Crystal  Space group  System  Method  Remark  Substitution energy [eV]
orthorhombic C2HgIKN2  No. 63  mercury-site aluminum, 1 out of 6  DFT (PBEsol)  -  -0.14
InGaPAs  P2221  Sb substituting for As, 1 in 8  hybrid DFT (HSE06)  doubtful: it includes the strain energy of another functional's geometry  0.63
trigonal NbS8Ta2W  No. 156  sulfur-site selenium (site 4 of 8), 1 out of 32  r2SCAN+rVV10  -  0.49
rhombohedral C5Cr2Ta2Ti  No. 160  titanium-site manganese, 1 out of 4  DFT (PBEsol)  not the ground state; doubtful: the cells may differ in a second way, such as a distortion that only some of them made, so their differences needn't come from the stated change  2.55
Hf3NbCN2  I4mm  O substituting for C, 1 in 5  SevenNet-0 (machine-learned potential)  -  -2.51
Te  P212121  Bi substituting for Te (site 2 of 4), 1 in 32  optPBE-vdW  doubtful: it includes the strain energy of another functional's geometry  0.24
CaPdAu  C2/m  Cu substituting for Au, 1 in 12  DFT (r2SCAN)  -  0.66
Heusler MnRu2Sb  -  manganese-site iron, 1 out of 8  hybrid DFT (HSE06)  -  -0.15
orthorhombic AlAu3Ga4Y2  No. 21  gallium-site zinc (site 3 of 3), 1 out of 12  vdW-DF-C09  doubtful: it includes the strain energy of another functional's geometry  0.28
AcZn2PN4  I-42m  O substituting for N, 1 in 16  hybrid DFT (HSE06)  doubtful: it includes the strain energy of another functional's geometry  -0.97
cubic palladium  No. 225  vanadium at a substitutional site, 1 out of 27  OFR2  doubtful: it includes the strain energy of another functional's geometry  -1.76
MnFeRh4Al2  P4/mmm  Mg substituting for Mn, 1 in 4  BEEF-vdW  doubtful: it includes the strain energy of another functional's geometry  -0.54
La2Pd3Si3  Pmmn  Pt substituting for Pd (site 1 of 3), 1 in 12  DFT (PBEsol)  -  -0.32
trigonal ordered WS0.25Te1.75  No. 156  tellurium-site iodine (site 1 of 7), 1 out of 28  DFT (r2SCAN)  doubtful: it includes the strain energy of another functional's geometry  0.99
monoclinic Hg3Te7Zn4  No. 8  zinc-site copper (site 4 of 4), 1 out of 12  DFT (LDA)  doubtful: it includes the strain energy of another functional's geometry  0.87
Na5PuO6  C2/m  F substituting for O (site 1 of 2), 1 in 18  hybrid DFT (HSE06)  doubtful: it includes the strain energy of another functional's geometry  -2.59
ZnGeO3  Pnma  Ag substituting for Ge, 1 in 8  DFT (PBEsol)  -  6.36
hexagonal Bi5La3Mg  No. 193  bismuth-site cadmium (8-fold site), 1 out of 20  hybrid DFT (HSE06)  -  0.27
hexagonal CN2Zr3  No. 187  nitrogen-site fluorine (site 1 of 2), 1 out of 12  SevenNet-l3i5 (machine-learned potential)  -  -1.07
rhombohedral AlV7  No. 166  aluminum-site thallium, 1 out of 4  hybrid DFT (HSE06)  -  1.52
CsCl-type RuSi  Pm-3m  Li substituting for Ru, 1 in 16  BEEF-vdW  doubtful: it includes the strain energy of another functional's geometry  1.77
Ga6AlP4As3  Imm2  Ge substituting for P (site 2 of 4), 1 in 8  hybrid DFT (HSE06)  -  1.87
In3Ga5P7As  Pmm2  Pb substituting for Ga (site 4 of 5), 1 in 10  DFT (r2SCAN)  doubtful  1.96
rhombohedral AgGa2Sc4Zn  No. 166  scandium-site lanthanum (8-fold site), 1 out of 16  DFT (PBEsol)  -  0.97